DFT results

PBEsol ΔSCF on r2SCAN+rVV10 geometries predicts that a surface W atom (bonded to 10 W, and to Cl of the adsorbate; level with the adsorbate-free surface's top heavy atom; one of 2 alike) beside the adsorbed product of the step HfCl4 → HfCl3* + Cl* on clean W(110) surface (surface concentration Γ = 0.88 nm⁻²) (remark: its lab check passed, but had no case like this; the product may have lower forms) has a core-level W 4f7/2 binding energy (from the Fermi level, calibrated to one measured line) of 31.25 eV and a core-level W 4f7/2 binding-energy shift (relative to the substrate's own line) of -0.14 eV.
HSE06-D3(BJ)//r2SCAN+rVV10 gives the reaction Al* + 3 F* + CH4(g) → Al vacancy + AlF2(CH3)(g) + HF(g) at a top Al atom (originally bonded to 4 F and 2 O) on a-AlOF (reconstructed surface, 1.39 nm² cell) (remark: r2SCAN+rVV10 missed its lab check on which materials etch; one site of one small amorphous model) an overall reaction energy per atom removed of 6.91 eV.
scalar-relativistic LDA predicts that a free pair of neutral aluminum and mercury atoms (lowest state found, E(AB) − E(A) − E(B)) (remark: not checked against measurements) has an interaction energy (0.25 Å apart) of 9743.1 eV, an interaction energy (0.3 Å apart) of 6248.2 eV, an interaction energy (0.35 Å apart) of 4211.4 eV, an interaction energy (0.4 Å apart) of 2940.8 eV, an interaction energy (0.45 Å apart) of 2098.5 eV and an interaction energy (0.5 Å apart) of 1523.3 eV.
PBEsol ΔSCF on r2SCAN+rVV10 geometries predicts that a surface Si atom (bonded to 3 N, and to Cl of the adsorbate; 0.4 Å above the adsorbate-free surface's top heavy atom; Si-N 1.71 to 1.72 Å, Si-adsorbate Cl 2.06 Å; one of 2 alike) beside reacted HfCl4 (split into Cl2Hf (on N and Si) and 2 × Cl (on Si)) on bare β-Si3N4(10-10) (coverage 0.76 per nm²) (remark: its lab check passed, but had no case like this; other products may be lower) has a core-level Si 2p3/2 binding energy (from the vacuum level of the adsorbate-free surface, calibrated to one measured line) of 107.94 eV and a core-level Si 2p3/2 binding-energy shift (relative to the substrate's own line) of 0.67 eV.
PBEsol on rescaled r2SCAN geometries predicts that a free-standing 1.17 nm thick (10-10) film of Ru (P63/mmc) (10 atomic layers, both faces Ru-terminated and cut 0.78 Å above the next layer) (remark: not checked against measurements) has an excess energy over the bulk crystal (0 K) of 0.486 eV/atom and an excess energy per nominal surface area (0 K) of 3.41 J/m².
ωB97X-D3(BJ) predicts that gaseous TiCpF3⁻ (doublet, anion of: (cyclopentadienyl)trifluorotitanium) has a smallest F-Ti-F angle of 97 degrees and a largest F-Ti-F angle of 116 degrees.
RPBE//r2SCAN+rVV10 predicts that the etch step *AuF + *F → AuF2(g) (the Au is an adatom, and takes F from the terrace) on (111) surface of gold carrying 7.7 F per nm² on the terrace (surface unit cell of 1.16 nm²) (remark: not checked against measurements) has a reverse barrier (from the adsorbed products) of 1.06 eV.
ωB97M-V//PBE0-D3(BJ) predicts that the gas-phase reaction InEt3 + H2S → InEt2(SH) + C2H6 (remark: not checked against measurements; the barrier from the reactants' complex may be much higher) has an activation enthalpy at 298 K (one step, from separated reactants) of 31.2 kJ/mol, a Gibbs energy of activation at 298 K and 1 bar (one step, from separated reactants) of 80 kJ/mol, a Gibbs energy of activation at 500 K and 1 bar (one step, from separated reactants) of 113 kJ/mol and a Gibbs energy of activation at 700 K and 1 bar (one step, from separated reactants) of 145 kJ/mol.